interstitial H near the a-SiO2/a-InGaZnO4 interface (model 2), 5.0 Å into the amorphous SiO2 from interface 2, bonded to 1 O at charge +1, bonded to 1 Si at charge -1; HSE06 (remark: one site in one model; shallow levels aren't counted); stable charge across the gap of amorphous InGaZnO4 1 e